Calculated properties

amorphous SiO₂ with 4.1 OH per 100 Å² of surface, (cyclopentadienyl)indium adsorbed, 1.45 nm² supercell / transition-state theory on rev-vdW-DF2//r2SCAN+rVV10 (remark: not checked against measurements; one patch of a glass that a learned potential made; the reference surface relaxed to a lower form; the slab has a lower form) / Arrhenius activation energy of molecular desorption at 250 °C: 0.68 eV / log10 of the rate coefficient for molecular desorption in s⁻¹ at 150 °C: 7.8 / log10 of the rate coefficient for molecular desorption in s⁻¹ at 250 °C: 9.4 / log10 of the rate coefficient for molecular desorption in s⁻¹ at 350 °C: 10.4 / log10 of the rate coefficient for molecular desorption in s⁻¹ at 450 °C: 11.1